Task: estimate the PET-OMat-S (machine-learned potential) result for Ba4Au3 [R-3m].
Answer: bulk elastic modulus 23 GPa

Q: What does DFT (PBEsol) give for TiRh₅ intermetallic [#65]?
A: The bulk elastic modulus is 269 GPa.

Q: What does PET-OMat-S (machine-learned potential) give for ordered RhNiAs₀.₅P₀.₅ [#99]?
A: The bulk elastic modulus is 207 GPa.

Task: estimate the DFT (r2SCAN) result for ordered Hf₀.₇₅Zr₀.₂₅Si₂ [#8].
Answer: bulk elastic modulus 133 GPa

Task: estimate the MACE-MPA-0+D3(BJ) (machine-learned potential) result for InGaAl3P5 [Imm2].
Answer: bulk elastic modulus 92 GPa

Task: estimate the PET-OMat-S (machine-learned potential) result for Ti3W3Al2C4 [P3m1].
Answer: bulk elastic modulus 186 GPa

Task: estimate the DFT (PBEsol) result for TaRh₂Al intermetallic [#139].
Answer: bulk elastic modulus 238 GPa

Q: What does SevenNet-0 (machine-learned potential) give for Rh₃CoY₂B₄C₂ [#21]?
A: The bulk elastic modulus is 197 GPa.

Task: estimate the PET-OMat-S (machine-learned potential) result for Fe₃RuZn₁₂ intermetallic [#38] (remark: not the ground state).
Answer: bulk elastic modulus 116 GPa

Task: estimate the DFT (r2SCAN) result for Pd₂SrAs₃P [#44].
Answer: bulk elastic modulus 81 GPa

Q: What does MACE-MPA-0+D3(BJ) (machine-learned potential) give for Sc4N2O3 [C2/m]?
A: The bulk elastic modulus is 158 GPa.

Task: estimate the DFT (PBEsol) result for ordered Mg₀.₇₅Zn₀.₂₅Ga [#71].
Answer: bulk elastic modulus 53 GPa

Q: What does PET-OMat-S (machine-learned potential) give for SrCa₂Zn₉ intermetallic [#166]?
A: The bulk elastic modulus is 49 GPa.

Q: What does PET-OMat-S (machine-learned potential) give for Sc2RuNi [Fm-3m]?
A: The bulk elastic modulus is 123 GPa.

Task: estimate the DFT (PBEsol) result for Y₅ScN₆ (yttrium scandium nitride) [#12].
Answer: bulk elastic modulus 176 GPa

Q: What does DFT (PBEsol) give for SrZrPt2 [P4/mmm]?
A: The bulk elastic modulus is 98 GPa.

Task: estimate the DFT (PBEsol) result for NbNi intermetallic [#129].
Answer: bulk elastic modulus 209 GPa

Task: estimate the DFT (PBEsol) result for TaPd₈ intermetallic [#139].
Answer: bulk elastic modulus 216 GPa

Q: What does rVV10 give for Pb₂CaO₂Cl₂ [#12]?
A: The bulk elastic modulus is 32 GPa.

Q: What does MACE-MPA-0 (machine-learned potential) give for Co₂B (cobalt boride) [#139]?
A: The bulk elastic modulus is 213 GPa.

Task: estimate the DFT (PBEsol) result for AgSnBi intermetallic [#107].
Answer: bulk elastic modulus 63 GPa

Q: What does PET-OMat-S (machine-learned potential) give for ZrMoWO₈ (zirconium molybdenum tungsten oxide) [#8]?
A: The bulk elastic modulus is 34 GPa.

Task: estimate the DFT (PBEsol) result for L12 Co₃Cr [#221] (remark: doubtful).
Answer: bulk elastic modulus 196 GPa

Task: estimate the MACE-MPA-0 (machine-learned potential) result for Ca₆HfO₈ (calcium hafnium oxide) [#225].
Answer: bulk elastic modulus 103 GPa